Task: estimate the RPBE at r²SCAN's lattice result for the C-F pair (CO–FO) in cubic diindium trioxide (q = +1, point group C1).
Answer: bond length C-O (at the defect) 1.558 Å and mean distance from F to 2 In neighbours (for the defect's F) 2.212 Å

Q: What does r²SCAN+rVV10 give for a C atom (in C5MoO5; bonded to O and Mo, and to Cu of the surface; one of 4 alike) of reacted Mo(CO)6 (split into C5MoO5 (on Cu) and CO (on Cu)) on pristine copper (100) substrate (θ = 0.99 nm⁻²) (remark: other products may be lower)?
A: The bond length C-O is 1.16 Å, the bond length C-Mo is 2.06 Å, the bond length C-Cu (to the surface) is 2.25 Å and the height above the adsorbate-free surface's top heavy atom is 2.3 Å.

Q: What does r²SCAN+rVV10 give for a C atom (in CO; bonded to O, and to Al of the surface) of the adsorbed product of the step CCTBA → CO* + C11H10Co2O5* (CCTBA dissociates at its Co-C bond) on clean α-Al2O3(0001) (θ = 0.73 nm⁻²) (remark: the product may have lower forms)?
A: The bond length C-O is 1.12 Å, the bond length C-Al (to the surface) is 2.13 Å and the height above the adsorbate-free surface's top heavy atom is 2.3 Å.